crystal; space group; system; functional; remark; result
clean RuAl(110) slab; -; "surface Ru atom (bonded to 6 Al and 4 Ru, and to N and Ta of the adsorbate; 0.3 Å above the adsorbate-free surface's top heavy atom; one of 2 alike) beside reacted Ta(NMe2)5 (split into C8H24N4Ta (on Al and Ru), C2H5N (on Al and Ru) and H (on Ru)), areal coverage of 1.00 per square nanometer"; r2SCAN ΔSCF on r2SCAN+rVV10 geometries; "its lab check passed, but had no case like this; other products may be lower"; "binding energy offset of the ruthenium 3d5/2 photoemission peak from the substrate's own peak 0.50 eV; initial-state contribution to the substrate-referenced ruthenium 3d5/2 binding-energy shift 0.48 eV; core-hole screening contribution to the Ru 3d5/2 BE shift relative to the substrate signal 0.02 eV"
hydroxylated (-111) face of monoclinic-phase HfO2 bearing 2.3 terminal and 2.3 bridging OH groups per square nanometer; -; "surface O atom (bonded to Hf, and to Hf of the adsorbate; level with the adsorbate-free surface's top heavy atom) beside the adsorbed product of the step O-H* + O-Hf(OMe)3* → (O)2Hf(OMe)2* + MeOH (earlier: Hf(OMe)4 monomer binds at O-H and loses OMe as MeOH), areal coverage of 0.76 per square nanometer"; r2SCAN on r2SCAN+rVV10 geometries; the product may have lower forms; "Bader atomic charge q(O) in the electronic ground state -1.22 e; Bader atomic charge q(O) in the core-hole final state, hole charge counted -0.73 e"
aqueous-phase scission of the germanium–silicon bond in GeH2(SiH3)-SiH3 (a molecular model for SiGe) by the F⁻ ion; -; microsolvated by 3 additional H2O, c(etchant) = 1 mol/L, direct path without an adduct; ωB97M-V/SMD//B3LYP-D4; "this method missed its lab check; the change with temperature is unreliable; ωB97M-V's barriers for Ge and SiGe are far above those from measured etch rates"; "ΔG‡ at 80 °C (maximum rise in G from the reactants or any prior minimum) 178.2 kJ/mol; lg(k/s⁻¹) per bond from Eyring theory at 80 °C and c(etchant) = 1 mol/L -13.5"
ligand-loss step Al(N(CH3)2)3Cl(ad) → Al(N(CH3)2)2Cl(ad) + N(CH3)2(ad) on the Al/Ni-terminated NiAl(110) slab; -; -; RPBE//rev-vdW-DF2; this method puts whole depositions too far uphill; reaction energy with each species adsorbed separately -0.68 eV
splitting of the Ge-Ge bond by aqueous F⁻ in the Ge(OH)3-GeH3 cluster representing germanium; -; associative attack at 1 molar etchant, with 3 more water molecules included explicitly; PBE0-D3(BJ)/SMD//B3LYP-D4; "this method missed its lab check; the change with temperature is unreliable; ωB97M-V's barriers for Ge and SiGe are far above those from measured etch rates"; lg(k/s⁻¹) per bond from Eyring theory at 80 °C and c(etchant) = 1 mol/L -7.3
gas-phase reaction SeH(CF3) → Se + CHF3; -; -; transition-state theory on ωB97M-V; "not checked against measurements; the products need a change of spin"; "base-10 logarithm of the high-pressure limiting rate constant (in s⁻¹) at 200 °C -15.9; base-10 logarithm of the high-pressure limiting rate constant (in s⁻¹) at 300 °C -10.9; base-10 logarithm of the high-pressure limiting rate constant (in s⁻¹) at 400 °C -7.3"
CsRu2As2; I4/mmm; r2SCAN-optimized geometry; GGA-PBEsol; -; mean Fermi velocity v_F 3.84 ×10⁵ m/s
HfO2 in the polar orthorhombic phase (space group Pca2_1, No. 29) with uncompensated V_O on 4.69% of O sites; -; unclamped Hf32O61 supercell, homogeneous polarization inversion via centrosymmetric Pbcm, O shifting across the cation planes; r2SCAN+rVV10; -; "transition-state cell volume normalised by the number of cation sites 31.71 Å³; theoretical bandgap energy (at the transition state) 1.7 eV"
clean (110) surface of tungsten; -; "C atom (bonded to H, 2 C and Ru; C-C 1.41 to 1.43 Å, C-Ru 2.32 Å; one of 2 alike) of intact adsorbed Ru(EtCp)2, areal coverage of 0.88 per square nanometer"; PBEsol ΔSCF on r2SCAN+rVV10 geometries; "not checked against measurements; partly dissociated, with a bond stretched by over 18%"; C 1s chemical shift ΔE_b against C with H, 2 C and Ru neighbours (the heavy ones at 1.43, 1.43 and 2.18 Å) in Ru(EtCp)2 vapour, corrected by adding the work function of the adsorbate-free substrate -0.34 eV
the gas-phase ion-pair formation e⁻ + HN3 → N2⁺ + NH⁻ + e⁻; -; parent molecule: hydrazoic acid; r2SCAN-D4//ωB97X-D3(BJ); not checked against measurements; thermodynamic threshold energy at 0 K 16.32 eV
bare rhodium(111); -; reaction aniline → C6H6N* + H* (by C-H scission), surface cell area 0.99 nm²; r2SCAN+rVV10; "not checked against measurements; r2SCAN+rVV10's magnetism here may be an artefact"; final-state energy with products adsorbed, relative to reactants at infinite separation -2.56 eV
NbP; I41md; freestanding 0.67-nm-thick (100)-oriented thin film, 4 monolayers, 300 K, transport along [010]; RPBE on rescaled r2SCAN geometries; not checked against measurements; "ballistic-limit G/W 4.09 G₀/nm; area-specific ballistic conductance G_bal/A 0.470 ×10¹⁵ S/m²; ratio of ballistic conductance per cross-sectional area to that of the bulk 7.58; conductivity relative to bulk at the same constant relaxation time 4.44"
gaseous Ru(acac)⁺; -; triplet, cation of: (acetylacetonato)ruthenium; B2GP-PLYP-D3(BJ)//ωB97X-D3(BJ); the singlet is spin-contaminated, so the true gap is probably about twice this; electronic energy difference (singlet minus triplet) 0.42 eV
Cu2O(100) with a bridging OH density of 5.6 nm⁻², as a model of the native oxide on Cu; -; reaction Ru(C6H6)(chd) → Ru(C6H6)* + chd (Ru(C6H6)(chd) = (benzene)(1,3-cyclohexadiene)ruthenium), 1.43 nm² slab cell, gas phase at 10 Pa; transition-state theory on HSE06-D3(BJ)//r2SCAN+rVV10; "r2SCAN+rVV10 missed its lab check on sticking probabilities; a lower path may exist; from a constrained structure, not a true saddle; with estimated vibrations"; "base-10 logarithm of the per-site net rate in s⁻¹ at 150 °C, assuming no competing reactions -23.2; base-10 logarithm of the per-site net rate in s⁻¹ at 250 °C, assuming no competing reactions -19.1; base-10 logarithm of the per-site net rate in s⁻¹ at 350 °C, assuming no competing reactions -16.4; base-10 logarithm of the per-site net rate in s⁻¹ at 450 °C, assuming no competing reactions -14.3"
bare ruthenium(0001); -; "(cyclopentadienyl)tris(dimethylamido)hafnium adsorbed on a full inhibitor layer of 1,3-dimethylimidazol-2-ylidene (bound by IMe → C5H7N2* + ½ H2; 3.8 per nm²), less one molecule per cell,, 1.57 nm² slab cell, gas phase at 10 Pa"; transition-state theory on optB88-vdW//r2SCAN+rVV10; "not checked against measurements; with estimated vibrations"; log10 θ_eq of the intact molecule at 250 °C, neglecting reactions -3.5
a-InGaZnO4 (6.9 OH/nm²); -; reaction O-H* + SiHCl3 → O-SiHCl2* + HCl (first ligand exchange), cell area 1.16 nm²; r2SCAN+rVV10; "this method missed its lab check on barriers; a higher saddle may lie on the way; one patch of a glass that a learned potential made"; "E(TS) − E(separated reactants) -0.78 eV; ΔE‡_rev (adsorbed products → TS) 0.40 eV"